[DFT (LDA)] GaInY2N4 (space group P2/m): calculated Eg^dir = 1.827 eV